DFT results

CuPt-ordered InGaAs2 (space group R3m), under +0.8% of biaxial strain in the (0001) plane ({111} on the underlying cubic axes) / DFT-PBE / lattice constant a: 4.257 Å / lattice constant c: 20.66 Å
trigonal SrZnAlSi2 (space group P3m1, trigonal), (11-20) surface plane, 6.2-Å-thick slab / DFT-PBE / surface energy: 0.74 J/m2
FeSi (space group P63/mmc), (10-10) surface, 7.2 Å film / DFT-PBE (remark: doubtful) / net magnetic moment: 0.49 μB/atom
monoclinic ordered InP0.5As0.5 (space group Cm, monoclinic) / DFT (r2SCAN) / computed band gap: 0.26 eV
tetrataenite (NiFe) / DFT-PBEsol / lattice constant a: 2.471 Å / lattice constant c: 3.523 Å / density: 8.838 g/cm³ / mean distance to the nearest neighbour: 2.471 Å / shortest distance between two atoms: 2.471 Å; vs experiment: a = 2.533, c = 3.582 Å (tetrataenite, X-ray diffraction); NiFe (tetrataenite, P4/mmm): density = 8.275 g/cm³ (calculated from cell)
rhombohedral Ga5AlAs6 (space group R3, rhombohedral), arsenic-site oxygen (OAs) (site 4 of 4), 1 of 12 replaced / DFT-PBEsol / substitution energy: -1.23 eV
tetragonal Pb3SnS4 (space group P4/mmm, tetragonal), sulfur-site bismuth (BiS) (next to 2 Pb and 4 Sn), 25% Bi substitution / DFT (r2SCAN) / lattice constant a: 4.261 Å / lattice constant c: 12.33 Å / mean distance from the doped site to its 6 nearest neighbours: 3.085 Å / change in volume per atom: 6.814 %
tetragonal SrLaCuO4 (space group I4mm, tetragonal), (1 0 0) surface plane, 5.7-Å-thick slab / DFT (LDA) / work function: 4.66 eV
orthorhombic platinum silicide (space group Pnma, orthorhombic) / SCAN / density of states within about 0.4 eV of the Fermi level: 0.225 states/eV per atom
tetragonal Hf3CN2 (space group I4/mmm, tetragonal), (1 1 0) surface plane, 4.6-Å-thick slab / rev-vdW-DF2 / density of states within about 0.2 eV of the Fermi level: 0.455 states/eV per atom
wurtzite GaP (space group P63mc), (11-20) surface, 7.8 Å film / DFT-PBE / ionization energy: 5.55 eV; vs experiment: GaP (F-43m): ionisation energy = 6.01 eV
monoclinic W2MoS5Se (space group Cm, monoclinic), 2D sheet, number of layers: 2 / DFT (LDA) / hole mass (harmonic mean over directions): 0.984 m_e
orthorhombic PtNiGeSi (space group Pmm2, orthorhombic) / DFT-PBEsol / volume: 13.7 Å³/atom
orthorhombic zirconium digermanide (space group Cmcm, orthorhombic), (0 1 0) surface plane, 7.4-Å-thick slab / DFT-PBEsol / computed band gap: 0.00 eV; vs experiment: bulk ZrGe2 (oC12 (ZrSi2), Cmcm): band gap = 0 eV (a metal, no gap)
trigonal ordered Hf0.5Zr0.5S2 (space group P-3m1, trigonal), sulfur-site phosphorus (PS) (site 3 of 4), 1 of 24 replaced / hybrid DFT (HSE06) (remark: doubtful) / computed widest gap near the Fermi level: 0.789 eV / net spin moment of the cell: 0.499 μB / largest spin moment on one atom: 0.093 μB
Cu2WP2Cl2, tungsten-site niobium (NbW) in a sheet, 1 of 4 replaced / DFT (r2SCAN) / net spin moment of the cell: 1 μB / largest spin moment on one atom: 0.174 μB
monoclinic MgIn2 (space group C2/m, monoclinic), (0 1 0) surface plane, 10.8-Å-thick slab / DFT-PBEsol (remark: doubtful) / work function: 4.04 eV
Bi2Te3 (space group R-3m), sheet, 3 layers / vdW-DF-cx / electron affinity: 4.57 eV; vs experiment: Bi2Te3 (R-3m): electron affinity = 5.2 eV
tetragonal MgMnGe (space group P4/nmm, tetragonal), (1 0 0) surface plane, 5.8-Å-thick slab / RPBE / net magnetic moment: 0.95 μB/atom
CsKBr2 (space group P-3m1), (11-20) surface, 9.4 Å film / PBE+D3(BJ) (remark: doubtful: it includes the strain energy of another functional's geometry) / surface energy: 0.27 J/m2
cubic ordered Cs0.25Rb0.75Cl (space group Pm-3m, cubic) / hybrid DFT (HSE06) / computed band gap: 6.01 eV
tetragonal Ga2AlAsSb2 (space group I-4m2, tetragonal), (1 0 0) surface plane, 5.3-Å-thick slab / PBE+D3(BJ) / work function: 4.30 eV
Cd2HgS2Se (space group P3m1), (11-20) surface, 6.4 Å film / HSE06@PBE / computed smallest direct gap: 2.107 eV
TaMo2 (space group Cmcm), (001) surface, 11.2 Å film / WC / work function: 4.31 eV